Computed values

HfSi5N8 (space group Pm) by GFN1-xTB (tight binding) => volume per atom 12.0 Å³/atom
ScNbTe4 (space group P-6m2) by vdW-DF => volume per atom 32.6 Å³/atom